1. gaseous NiCl2(cod), name: dichloro(1,5-cyclooctadiene)nickel: ωB97X-D3(BJ) q_Hirshfeld(Ni) 0.30 e, Hirshfeld (stockholder) charge of each Cl atom -0.34 e, Hirshfeld charge on the 1,5-cyclooctadiene ligand 0.37 e, unpaired spin population on nickel from Hirshfeld analysis 1.68, per-atom Cl Hirshfeld spin population 0.09, Hirshfeld spin population on the 1,5-cyclooctadiene ligand 0.13
2. gaseous Ni(allyl)2⁻, doublet, anion of: bis(allyl)nickel: ωB97X-D3(BJ) q_Hirshfeld(Ni) 0.04 e, Hirshfeld charge on each allyl ligand -0.52 e, unpaired spin population on nickel from Hirshfeld analysis 0.76, Hirshfeld spin population on each allyl ligand 0.12
3. gaseous NiMe2⁻, doublet, anion of: dimethylnickel: ωB97X-D3(BJ) q_Hirshfeld(Ni) -0.08 e, Hirshfeld group charge of each methyl ligand -0.46 e, unpaired spin population on nickel from Hirshfeld analysis 1.02, Hirshfeld spin density on each methyl ligand -0.01
4. gaseous Ni(C2H4)(CO)2⁺, doublet, cation of: dicarbonyl(ethylene)nickel: ωB97X-D3(BJ) q_Hirshfeld(Ni) 0.26 e, sum of Hirshfeld atomic charges over the ethylene ligand 0.31 e, Hirshfeld fragment charge of each CO ligand 0.21 e, unpaired spin population on nickel from Hirshfeld analysis 0.93, Hirshfeld spin population on the ethylene ligand 0.02, Hirshfeld spin population on each CO ligand 0.03
5. gaseous Ni(NH2)2⁻, doublet, anion of: diamidonickel: ωB97X-D3(BJ) (remark: a structure keeps a stray imaginary mode) q_Hirshfeld(Ni) -0.17 e, Hirshfeld charge per amido ligand -0.41 e, unpaired spin population on nickel from Hirshfeld analysis 0.89, Hirshfeld spin on each NH2 group 0.05
6. gaseous Ni(N2), name: (dinitrogen)nickel: ωB97X-D3(BJ) q_Hirshfeld(Ni) 0.04 e, Hirshfeld charge on the dinitrogen ligand -0.04 e
7. gaseous Ni(OMe), name: methoxonickel: ωB97X-D3(BJ) q_Hirshfeld(Ni) 0.30 e, methoxo ligand charge (Hirshfeld) -0.30 e, unpaired spin population on nickel from Hirshfeld analysis 0.89, integrated spin density on the MeO moiety (Hirshfeld partitioning) 0.11
8. gaseous Ni(PF3)3⁺, doublet, cation of: tris(trifluorophosphine)nickel: ωB97X-D3(BJ) q_Hirshfeld(Ni) 0.06 e, least positive Hirshfeld charge on one trifluorophosphine ligand 0.29 e, most positive Hirshfeld charge on one trifluorophosphine ligand 0.33 e, unpaired spin population on nickel from Hirshfeld analysis 0.87, Hirshfeld spin population on each trifluorophosphine ligand 0.04
9. gaseous Ni(PMe3)⁺, doublet, cation of: (trimethylphosphine)nickel: ωB97X-D3(BJ) q_Hirshfeld(Ni) 0.44 e, Hirshfeld charge on the trimethylphosphine ligand 0.56 e, unpaired spin population on nickel from Hirshfeld analysis 0.99, Hirshfeld ρ_spin(PMe3) 0.01
10. gaseous Ni(OAc)2⁻, doublet, anion of: bis(acetato)nickel: ωB97X-D3(BJ) q_Hirshfeld(Ni) 0.06 e, Hirshfeld charge on each acetato ligand -0.53 e, unpaired spin population on nickel from Hirshfeld analysis 0.93, Hirshfeld spin population on each acetato ligand 0.04
11. gaseous Ni(dmap)2, name: bis(1-dimethylamino-2-propoxo)nickel: ωB97X-D3(BJ) q_Hirshfeld(Ni) 0.16 e, Hirshfeld charge on each 1-dimethylamino-2-propoxo ligand -0.08 e
12. gaseous Ni(CNMe)⁺, doublet, cation of: (methyl isocyanide)nickel: ωB97X-D3(BJ) q_Hirshfeld(Ni) 0.62 e, Hirshfeld charge on the methyl isocyanide ligand 0.38 e, unpaired spin population on nickel from Hirshfeld analysis 0.98, Hirshfeld spin population on the methyl isocyanide ligand 0.02
13. gaseous Ni(PH3)⁺, doublet, cation of: (phosphine)nickel: ωB97X-D3(BJ) q_Hirshfeld(Ni) 0.54 e, q_Hirshfeld(PH3) 0.46 e, unpaired spin population on nickel from Hirshfeld analysis 0.98, net spin on coordinated PH₃ by Hirshfeld partitioning 0.01
14. gaseous Ni(MeCp)2⁻, doublet, anion of: bis(methylcyclopentadienyl)nickel: ωB97X-D3(BJ) q_Hirshfeld(Ni) 0.14 e, least positive Hirshfeld charge on one methylcyclopentadienyl ligand -0.57 e, most positive Hirshfeld charge on one methylcyclopentadienyl ligand -0.56 e, unpaired spin population on nickel from Hirshfeld analysis 0.88, Hirshfeld spin population on each methylcyclopentadienyl ligand 0.06
15. gaseous NiI2⁺, doublet, rearranged, cation of: nickel diiodide: ωB97X-D3(BJ) (remark: the ion may have a lower form) q_Hirshfeld(Ni) 0.37 e, Hirshfeld (stockholder) charge of each I atom 0.31 e, unpaired spin population on nickel from Hirshfeld analysis 0.92, per-atom I Hirshfeld spin population 0.04
16. gaseous NiCl(NH2)⁻, doublet, anion of: amidochloronickel: ωB97X-D3(BJ) q_Hirshfeld(Ni) -0.13 e, q_Hirshfeld(Cl) -0.48 e, Hirshfeld charge of the amido ligand -0.38 e, unpaired spin population on nickel from Hirshfeld analysis 0.91, unpaired spin population on chlorine from Hirshfeld analysis 0.03, net spin population on the amido moiety in the Hirshfeld scheme 0.06